Simulation summary

compound; space group; system; method; result
rutile ferrous fluoride; P42/mnm, no. 136; -0.5% uniaxial strain along [001]; SevenNet-0 (machine-learned potential); lowest q = 0 optical phonon frequency ν_opt (minus sign if imaginary) 78.24 cm⁻¹
Ag2BiPO6; R3, no. 146; -; MACE-MPA-0 (machine-learned potential); lowest q = 0 optical phonon frequency ν_opt (minus sign if imaginary) 52.24 cm⁻¹
ScCu2GaO4; C2/m, no. 12; -; PBEsol; "lowest q = 0 optical phonon frequency ν_opt (minus sign if imaginary) 75.34 cm⁻¹; mean high-frequency relative permittivity 6.097; n∞ (orientational average) 2.469"
ordered In0.75Ga0.25N; P3m1, no. 156; -; LDA; lowest q = 0 optical phonon frequency ν_opt (minus sign if imaginary) 65.06 cm⁻¹
PbSnTe2; P4/mmm, no. 123; +1.5% uniaxial strain along [100]; PET-MAD-S 1.6 (machine-learned potential); lowest q = 0 optical phonon frequency ν_opt (minus sign if imaginary) -50.37 cm⁻¹
ZrN; P63/mmc; -2% uniaxial strain along [1-100]; PBE; lowest q = 0 optical phonon frequency ν_opt (minus sign if imaginary) 169.3 cm⁻¹
In2GaAl2N5; R3m, no. 160; -; PET-OMat-S (machine-learned potential); lowest q = 0 optical phonon frequency ν_opt (minus sign if imaginary) 64.97 cm⁻¹
In5Al2Sb7; R3m; -; MACE-MPA-0 (machine-learned potential); lowest q = 0 optical phonon frequency ν_opt (minus sign if imaginary) 20.06 cm⁻¹
ordered PbS0.25Se0.75; P4/mmm, no. 123; -1.5% uniaxial strain along [001]; PET-OMat-S (machine-learned potential); lowest q = 0 optical phonon frequency ν_opt (minus sign if imaginary) -41.17 cm⁻¹
ScInAlN3; P3m1, no. 156; -; PBEsol; "lowest q = 0 optical phonon frequency ν_opt (minus sign if imaginary) 131.9 cm⁻¹; mean high-frequency relative permittivity 8.220; n∞ (orientational average) 2.867; birefringence n∥ − n⊥ relative to the optic axis -0.007"
Ti3Mn; Cmmm, no. 65; -; PET-OMat-S (machine-learned potential); lowest q = 0 optical phonon frequency ν_opt (minus sign if imaginary) -58.76 cm⁻¹
InBNP; R3m, no. 160; -; PBE+D3(BJ); lowest q = 0 optical phonon frequency ν_opt (minus sign if imaginary) 140.2 cm⁻¹